Computed values

Li2Ca8O9 (P-3m1) by r²SCAN → net magnetic moment μ 0.00 μ_B/atom
AgBi$_{2}$InS$_{5}$ (C2/m) by r²SCAN → net magnetic moment μ 0.00 μ_B/atom
La4Pt3 (R-3c) by r²SCAN → net magnetic moment μ 0.00 μ_B/atom
Ga3AsS3 (R3m) by r2SCANh → net magnetic moment μ 0.00 μ_B/atom
Tl$_{4}$AgGaTe$_{4}$ (C2) by r²SCAN → net magnetic moment μ 0.00 μ_B/atom
Li$_{2}$CuTiO$_{4}$ (C2/m) by r2SCAN+U → net magnetic moment μ 0.00 μ_B/atom
Cu$_{2}$Ga$_{4}$Bi (I4/mmm) by GGA-PBEsol → net magnetic moment μ 0.00 μ_B/atom
Ba3Ga2Ge4 (P-62m) by r²SCAN → net magnetic moment μ 0.00 μ_B/atom
ZrNi$_{2}$B$_{2}$C (P4/nmm) by r²SCAN (remark: the magnetic order is undecided) → net magnetic moment μ 0.00 μ_B/atom
Rb$_{2}$ThSe$_{3}$ (C2/m) by r2SCAN+rVV10 → net magnetic moment μ 0.00 μ_B/atom
Cs$_{2}$InAsTe (Ima2) by r2SCAN+rVV10 → net magnetic moment μ 0.00 μ_B/atom
Pb2TiVO6 (I4mm) by r2SCAN+U → net magnetic moment μ 0.00 μ_B/atom
Ni$_{2}$B (I4/mcm) by r²SCAN → net magnetic moment μ 0.00 μ_B/atom
Ag$_{3}$IO$_{6}$ (C2/m) by r²SCAN → net magnetic moment μ 0.00 μ_B/atom
Sc2Hf3N4 (P-3m1) by r²SCAN → net magnetic moment μ 0.00 μ_B/atom
BaAu$_{2}$ (P6/mmm) by optB86b-vdW → net magnetic moment μ 0.00 μ_B/atom
chalcopyrite CuGaTe$_{2}$ by HSE → net magnetic moment μ 0.00 μ_B/atom
Ag$_{2}$CuSbTe$_{4}$ (I-42m) by r2SCAN+rVV10 → net magnetic moment μ 0.00 μ_B/atom
HfMo$_{6}$S$_{8}$ (R-3) by r²SCAN → net magnetic moment μ 0.00 μ_B/atom
Zr$_{3}$GeO$_{8}$ (I-42m) by HSE → net magnetic moment μ 0.00 μ_B/atom
LiBaAlV$_{2}$Si$_{3}$O$_{12}$ (P2$_{1}$) by r2SCAN+U → net magnetic moment μ 0.00 μ_B/atom
BaTiO(TeO$_{3}$)$_{2}$ (Ama2) by r2SCAN+rVV10 → net magnetic moment μ 0.00 μ_B/atom
Li$_{6}$BaBi$_{2}$Te (R3m) by HSE06+D3 → net magnetic moment μ 0.00 μ_B/atom
LiFeAs (I-4m2) by r²SCAN → net magnetic moment μ 0.00 μ_B/atom
NaAgF$_{4}$ (I4/mcm) by r²SCAN → net magnetic moment μ 0.00 μ_B/atom
Rb$_{2}$MgBr$_{4}$ (I4/mmm) by r2SCAN+rVV10 → net magnetic moment μ 0.00 μ_B/atom
BeCoSbS2 (Pca21) by r2SCAN+rVV10 → net magnetic moment μ 0.00 μ_B/atom
Ca4LaIr (I4/m) by GGA-PBEsol → net magnetic moment μ 0.00 μ_B/atom
SnGeO$_{4}$ (Cmmm) by r²SCAN → net magnetic moment μ 0.00 μ_B/atom
ZnAl$_{2}$Zr$_{7}$N$_{11}$ (P31m) by r²SCAN → net magnetic moment μ 0.00 μ_B/atom
RhIr3S6 (R3) by HSE → net magnetic moment μ 0.00 μ_B/atom
Ta$_{6}$SnGe (Pm-3) by r²SCAN → net magnetic moment μ 0.00 μ_B/atom